Computed values

- GaP (gallium monophosphide), Cd_Ga-Cd_Ga pair, charge -1, spin 1/2, about C2v symmetry, nucleus: P with 4 Ga at 2.35 to 2.36 Å, 3.74 Å from the atom with the most spin, mean of 4 alike: HSE (remark: the isotropic part lacks core polarization) isotropic ³¹P hyperfine coupling a 7.90 MHz, axial ³¹P hyperfine coupling b (A∥ = a + 2b) 8.08 MHz